Within LAK on r²SCAN geometries, an O atom (neighbours Zn at 1.91 Å (which has 3 O), Zn at 2.06 Å (4 O), In at 2.11 Å (6 O), In at 2.17 Å (6 O); 3.09 Å from the defect) at an O vacancy with one H 2.8 Å away (charge 0; as H on metal; the missing O was bonded to 1 Ga and 3 Zn; the metals nearest to the vacant site are Zn at 1.9 Å, In at 2.2 Å, Zn at 2.6 Å, Zn at 2.7 Å and Zn at 3.1 Å) in melt-quenched amorphous InGaZnO4 (quench rate 3 K/ps) (remark: not checked against measurements; a learned potential made the glass; it may ionize in a larger cell; this form is never the stable one in HSE06) is found to have an isotropic ¹⁷O hyperfine coupling of -50.4 MHz, a principal ¹⁷O hyperfine value (smallest in size) of -43.1 MHz, a principal ¹⁷O hyperfine value (middle in size) of -43.2 MHz and a principal ¹⁷O hyperfine value (largest in size) of -64.8 MHz.